First-principles data

| Compound | Space group | Theory | Remark | Mixing enthalpy with respect to R3̄m LiAuBr₂ and R3̄m NaAuBr₂ [meV atom⁻¹] |
|---|---|---|---|---|
| sodium lithium gold bromide (NaLiAu₂Br₄) | #10 | DFT-HSE06 | doubtful: it includes the strain energy of another functional's geometry | 6.715 |